Simulation summary

When an O substitutional on N (ON) (next to 5 Al and 1 Ga) in gallium aluminum nitride (GaAl2N3) (P4/nmm, no. 129) (1/24 substitution) is calculated with DFT-HSE06 (remark: doubtful: it includes the strain energy of another functional's geometry), the ΔE_sub is -0.87 eV. When RuCu2Al6 (P-3m1) is calculated with DFT-PBEsol, the electronic density of states near the Fermi level (within about 0.4 eV) is 0.392 states/eV per atom.